First-principles data

With r2SCAN+rVV10, we obtain for a free-standing (001) film of 6 cation layers cut from polar orthorhombic (Pca21) HfO2 (polar axis c, with 2 × (O added as a peroxide) on each face per 26 Å² cell, faces named by its polarization as cut) (remark: not checked against measurements; the film left that phase as it relaxed, and what it became depends on the search) a mean bond length of peroxide O bound to 2 cations (at the polarization's positive face) of 2.13 Å and a mean Bader charge of peroxide O bound to 2 cations (at the polarization's positive face) of -0.69 e.

Calculations on a vacuum-separated Hf0.5Zr0.5O2 (111) slab containing 5 cation layers and constructed from the monoclinic structure (space group P21/c) (Hf planes alternating with Zr planes, each surface with 4 excess O bound as peroxo species per 49 Å² cell) with r2SCAN+rVV10 (remark: not checked against measurements) yield a mean bond length of peroxide O bound to 2 cations (at the face with the lower vacuum level) of 2.19 Å, a mean Bader charge of peroxide O bound to 2 cations (at the face with the lower vacuum level) of -0.66 e, a mean bond length of peroxide O bound to 3 cations (at the face with the lower vacuum level) of 2.24 Å and a mean Bader charge of peroxide O bound to 3 cations (at the face with the lower vacuum level) of -0.77 e.